We ran r2SCAN+rVV10 on Ge(111), H-capped at every top Ge atom, with Cl in place of 7.2 H per nm² (in-plane supercell area: 1.25 nm2) (remark: from a provisional projection) and found that its mean Cl-Ge ICOHP (added Cl bonded to 1 Ge) is -6.47 eV and its mean Cl-Ge bond order ICOBI (added Cl bonded to 1 Ge) is 0.91.